At the TASK level, interstitial-type H defect near the boundary of non-crystalline Y$_{2}$O$_{3}$ on non-crystalline SiO$_{2}$ (on the a-SiO$_{2}$ side, 3.9 Å from interface 1, bonds: 1 O at charge +1, 1 Si at charge -1) (remark: one site in one model; a metastable level in HSE06; the same calculation in HSE06 missed its lab check) shows a transition level above valence band of amorphous Y2O3 (+1/0) of 2.87 eV.